| compound | system | method | new W-O bond length in the product [angstrom] |
|---|---|---|---|
| OH- and H-covered AlN(10-10), each outermost Al bearing one OH and each outermost N one H | reaction O-H* + WF6 → O-WF5* + HF (first ligand exchange), 0.93 nm² cell | r2SCAN+rVV10 | 1.81 |